Computed values

At the r2SCAN meta-GGA level, germanium(II) telluride (#160) (polar rhombohedral structure, in uniaxial strain normal to (0001), lateral lattice held) (remark: not checked against measurements; the functionals may not fail in the same way) shows a theoretical strength σth without Poisson contraction (uniaxial strain, first Cauchy stress peak) of 1.71 GPa, an engineering strain corresponding to the ideal tensile strength of 13.5 % and a ratio of theoretical strength to longitudinal modulus of 0.056. According to DFT (PBEsol), carborundum (#216) (uniaxial strain εzz, z ⊥ (111), εxx = εyy = εxy = 0) (remark: not checked against measurements) has a theoretical strength σth without Poisson contraction (uniaxial strain, first Cauchy stress peak) of 47.4 GPa and an engineering strain corresponding to the ideal tensile strength of 15 %. At the DFT (PBEsol) level, aluminium arsenide (#216) (uniaxial strain εzz, z ⊥ (110), εxx = εyy = εxy = 0) (remark: not checked against measurements) shows a theoretical strength σth without Poisson contraction (uniaxial strain, first Cauchy stress peak) of 16.0 GPa and an engineering strain corresponding to the ideal tensile strength of 27 %.